First-principles data

Crystal  Space group  Case  Functional  Electronic DOS in a window of about ±0.4 eV centered on the Fermi energy [states/eV per atom]
tetragonal CrB (110) surface  I4<sub>1</sub>/amd  4.1 Å thick film  r²SCAN  0.631
orthorhombic vanadium hafnium niobium carbide (VHf<sub>2</sub>NbC<sub>4</sub>)  Pmmm  N<sub>C</sub> center (next to 4 Hf and 2 V), doped with 6.25% nitrogen  GGA-PBEsol  0.342